DFT results

transition-state theory on HSE06-D3(BJ)//r²SCAN+rVV10 gives the etch step (*Si)(*SiH)SiF2 + HF(g) + NH3(g) → (*Si)SiF3 + *SiH2 + NH3(g) (HF breaking the Si-Si chain bond, with NH3 as the proton's relay; once the site has reacted with 1 HF) on Si(110) with a single hydrogen atom chemisorbed on each first-layer silicon atom (1.25 nm² cell) (remark: r2SCAN+rVV10 missed its lab check on barriers) a log10 of the rate constant of crossing the barrier in s⁻¹ (from an intermediate, 25 °C) of 1.2, a log10 of the rate constant of crossing the barrier in s⁻¹ (from an intermediate, 250 °C) of 6.4 and a log10 of the rate constant of crossing the barrier in s⁻¹ (from an intermediate, 600 °C) of 9.3.